## ordered Cd$_{0.6}$Mg$_{0.4}$S [R3m, no. 160]
LDA results
theoretical smallest direct gap: 1.315 eV

## AuRhCuZn [F-43m, no. 216]
PET-OMat-S (machine-learned potential) results
remark: without LO-TO splitting
highest zone-center phonon: 193 cm⁻¹

## AlBN$_{2}$ [Cm, no. 8], +1.5% biaxial (001) strain at constant perpendicular cell length
DSH results
theoretical smallest direct gap: 5.465 eV

## K$_{2}$SrCdBiSb [I2$_{1}$2$_{1}$2$_{1}$, no. 24]
HSE results
formation energy: -0.65 eV per atom

## SbCoF$_{6}$ [R-3, no. 148]
PBEsol+SOC results
density of states within about 0.2 eV of the Fermi level: 0.916 states/eV per atom
largest spin moment on one atom: 2.569 μB
largest orbital moment on one atom, in size: 0.342 μB

## ordered Ga$_{0.75}$Al$_{0.25}$P$_{0.75}$As$_{0.25}$ [Amm2, no. 38]
MS0 results
formation energy: -0.49 eV per atom

## In$_{4}$BiSb$_{2}$Se [I-42m, no. 121]
SevenNet-0 (machine-learned potential) results
formation energy: -0.17 eV per atom

## Sr$_{4}$PbSe$_{5}$ [I4/m, no. 87]
DSH results
theoretical band gap: 3.01 eV